DFT results

Within PBEsol ΔSCF on r²SCAN+rVV10 geometries, a C atom (in C5H16NSi2; bonded to 3 H and Si; one of 5 alike) of reacted SiMe3(NHSiMe3) (split into C5H16NSi2 (on Ru) and CH3 (on Ru)) on bare Ru(0001) slab (surface coverage 0.99 nm⁻²) (remark: not checked against measurements; other products may be lower) is found to have a core-level C 1s binding-energy shift (relative to C bonded to 3 H and Si in gaseous SiMe3(NHSiMe3), after adding the adsorbate-free surface's work function) of -0.55 eV. Within r²SCAN ΔSCF on r²SCAN+rVV10 geometries, a C atom (in C4H10AlO; bonded to 3 H and C; 0.6 Å above the adsorbate-free surface's top heavy atom) of the adsorbed product of the step O-H* + AlMe2(OiPr) → O-AlMe(OiPr)* + CH4 on chlorinated (0001) surface of α-Al2O3 carrying 5.1 terminal (singly bonded) Cl and 5.1 bridging OH per nm² (surface coverage 0.73 nm⁻²) (remark: not checked against measurements; the product may have lower forms) is found to have a carbon 1s core-electron binding energy shift (ΔCEBE) relative to C bonded to 3 H and one C in gaseous (CH3)2AlOCH(CH3)2 of 0.79 eV, an initial-state part of the C 1s shift (relative to C bonded to 3 H and C in gaseous AlMe2(OiPr)) of 1.89 eV and a final-state effect on the C 1s binding-energy shift with respect to C bonded to 3 H and C in gaseous dimethylaluminum isopropoxide of -1.10 eV. A C atom (in C6H18N3Ti; bonded to 3 H and N; one of 6 alike) of the adsorbed product of the step Si-H* + Ti(NMe2)4 → Si-Ti(NMe2)3* + HNMe2 on H/Si0.5Ge0.5(100)-(2×1) with two H per dimer, one on each atom (surface coverage 0.82 nm⁻²) was studied in HSE06 ΔSCF on r²SCAN+rVV10 geometries (remark: not checked against measurements; one random arrangement of the alloy; the product may have lower forms), where its C 1s core-level shift vs. C bonded to 3 H and N in gas-phase Ti(NMe2)4, averaged over 8 such atoms equals -0.56 eV. Within HSE06 ΔSCF on r²SCAN+rVV10 geometries, a C atom (bonded to H and 2 C; C-C 1.34 to 1.48 Å; one of 2 alike) of intact adsorbed aniline on bare Si(111), with adatoms and rest atoms (2×2) (coverage 0.65 per nm²) (remark: not checked against measurements; the real surface's full reconstruction is left out; less sure, as electrons probably drifted into a level that the hole pulls down) is found to have a carbon 1s core-level binding-energy shift relative to C bonded to H and 2 C in gaseous aniline, a mean over 2 such atoms of -1.08 eV. A cobalt substitutional in cubic diamond (C) (charge +1, atom: C with 4 C at 1.51 to 1.55 Å, 2.6 Å from the defect) was studied in r²SCAN ΔSCF (remark: such values missed their lab check; one k-point can split like atoms by about 0.3 eV), where its binding-energy shift of the C 1s photoemission peak from its position in the defect-free material equals 0.82 eV, its initial-state contribution to the C 1s core-level shift relative to the perfect crystal equals 0.90 eV and its ΔE_B(C 1s) due to final-state effects (vs. the pristine host) equals -0.08 eV. A C atom (bonded to H and 2 C, and to Si and Co of the surface) of intact adsorbed NiCp2 on (111)-oriented CoSi2 with a bare surface ending in the atomic planes Si, Co, Si (surface coverage 0.91 nm⁻²) was studied in PBEsol ΔSCF on r²SCAN+rVV10 geometries (remark: not checked against measurements; partly dissociated, with a bond stretched by over 18%), where its XPS chemical shift of C 1s vs. C bonded to 4 H in CH4(g) (adsorbate-free surface work function added) equals -1.09 eV. Within RPBE ΔSCF on r²SCAN+rVV10 geometries, a C atom (bonded to H, 2 C and Mg; one of 2 alike) of intact adsorbed MgCp2 on bare Mo(110) slab (surface coverage 0.89 nm⁻²) (remark: not checked against measurements; partly dissociated, with a bond stretched by over 18%) is found to have a core-level C 1s binding-energy shift (relative to C bonded to H, 2 C and Mg in gaseous MgCp2, after adding the adsorbate-free surface's work function) of -0.90 eV. Within HSE06 ΔSCF on r²SCAN+rVV10 geometries, a C atom (bonded to 3 H and C; one of 3 alike) of intact adsorbed GaEt3 on pristine (101) facet of anatase TiO2 (surface coverage 0.86 nm⁻²) (remark: not checked against measurements) is found to have a C 1s XPS chemical shift vs. C bonded to 3 H and one C in gaseous TEGa of -0.77 eV. A C atom (bonded to N and 3 C; C-N 1.48 Å, C-C 1.54 to 1.57 Å) of intact adsorbed W(NtBu)2(NMe2)2 on clean β-Si3N4(0001) surface (surface coverage 0.67 nm⁻²) was studied in HSE06 ΔSCF on r²SCAN+rVV10 geometries (remark: not checked against measurements; the surface is metastable, as it has a lower form; partly dissociated, with a bond stretched by over 18%), where its core-level C 1s binding-energy shift (relative to C bonded to N and 3 C in gaseous W(NtBu)2(NMe2)2) equals 1.52 eV. A C atom (bonded to 3 H and Al) of intact adsorbed AlHMe2 on hydroxylated (-111) surface of monoclinic HfO2 with 2.3 terminal and 2.3 bridging OH groups per nm² (surface coverage 0.76 nm⁻²) was studied in r²SCAN ΔSCF on r²SCAN+rVV10 geometries (remark: not checked against measurements; a bond of the surface opens), where its core-level C 1s binding-energy shift (relative to C bonded to 3 H and Al in gaseous AlHMe2) equals -1.91 eV, its initial-state part of the C 1s shift (relative to C bonded to 3 H and Al in gaseous AlHMe2) equals -0.83 eV and its final-state (screening) part of the C 1s shift (relative to C bonded to 3 H and Al in gaseous AlHMe2) equals -1.08 eV. Within r²SCAN ΔSCF on r²SCAN+rVV10 geometries, a C atom (bonded to 3 H and C; one of 2 alike) of intact adsorbed acetone on bare Co(0001) slab (surface coverage 1.19 nm⁻²) (remark: not checked against measurements) is found to have a core-level C 1s binding-energy shift (relative to C bonded to 3 H and C in gaseous acetone, after adding the adsorbate-free surface's work function) of -1.64 eV, an initial-state part of the C 1s shift (relative to C bonded to 3 H and C in gaseous acetone, after adding the adsorbate-free surface's work function) of 0.95 eV and a final-state (screening) part of the C 1s shift (relative to C bonded to 3 H and C in gaseous acetone, after adding the adsorbate-free surface's work function) of -2.59 eV. Within r²SCAN ΔSCF on r²SCAN+rVV10 geometries, a C atom (in C5H7O2, which has no bond to the surface; bonded to 3 H and C; one of 2 alike) of reacted acetylacetone (enol) (split into C5H7O2 (with no bond to the surface) and H (on N)) on AlN (10-10) face with all top aluminum sites singly occupied by NH2 and all top nitrogen sites singly occupied by hydrogen (surface coverage 1.08 nm⁻²) (remark: not checked against measurements; other products may be lower) is found to have a core-level C 1s binding-energy shift relative to C bonded to 3 H and C in gaseous Hacac, a mean over 2 such atoms of -1.76 eV, an initial-state part of the C 1s shift (relative to C bonded to 3 H and C in gaseous Hacac, a mean over 2 such atoms) of -0.66 eV and a final-state (screening) part of the C 1s shift (relative to C bonded to 3 H and C in gaseous Hacac, a mean over 2 such atoms) of -1.10 eV. Within PBEsol ΔSCF on r²SCAN+rVV10 geometries, a C atom (bonded to H, N and 2 C; one of 2 alike) of intact adsorbed SiH3(NiPr2) on distorted form of the adsorbate-free c-TaN(100) surface (surface coverage 0.65 nm⁻²) (remark: not checked against measurements; the thin slab distorts; the surface is metastable, as it has a lower form; the slab is probably too thin, so it may be 0.4 eV off; at best metastable, as a reacted form is lower; the hole is probably overscreened in this small cell) is found to have a core-level C 1s binding-energy shift (relative to C bonded to H, N and 2 C in gaseous SiH3(NiPr2), after adding the adsorbate-free surface's work function) of -1.43 eV. Within HSE06 ΔSCF on r²SCAN+rVV10 geometries, a C atom (in C4H12NO3Si; bonded to 3 H and Si) of the adsorbed product of the step O-SiMe2(NMe2)* + O3 → O-SiMe(NMe2)(OOOMe)* (earlier: SiMe2(NMe2)2 binds at O-H and loses NMe2 as HNMe2) on α-cristobalite SiO2(101) with 4.9 Q³ silanols/nm² (surface coverage 0.61 nm⁻²) (remark: not checked against measurements; the product may have lower forms) is found to have a change in C 1s binding energy from that of C bonded to one Si and 3 H in bis(dimethylamino)dimethylsilane vapour of 0.29 eV. Within PBEsol ΔSCF on r²SCAN+rVV10 geometries, a C atom (bonded to 2 H, N and C; C-N 1.48 Å, C-C 1.52 Å) of intact adsorbed Hf(NEtMe)4 on pristine bixbyite-type In2O3(111) (surface coverage 0.56 nm⁻²) (remark: not checked against measurements) is found to have a XPS chemical shift of C 1s vs. C bonded to 2 H, N and C in Hf(NEtMe)4(g) of 0.27 eV. A C atom (in C2H4; bonded to 2 H and C, and to Pt of the surface; one of 2 alike) of the adsorbed product of the step Et* → CH2=CH2* + H* (earlier: Et is adsorbed alone) on bare Pt(111) slab (surface coverage 0.94 nm⁻²) was studied in r²SCAN ΔSCF on r²SCAN+rVV10 geometries (remark: not checked against measurements; the program warned about the relaxation's electronic state; the product may have lower forms), where its E_B(C 1s) + Φ(adsorbate-free surface) − E_B(C 1s, C bonded to 3 H and C in C2H6 gas) equals -1.64 eV, its initial-state contribution to the C 1s core-level shift relative to C bonded to 3 H and C in gas-phase C2H6 (work function of the adsorbate-free surface added) equals 2.11 eV and its screening contribution to the C 1s binding energy shift with respect to C bound to 3 H and C in gaseous C2H6 (adsorbate-free surface work function added) equals -3.75 eV.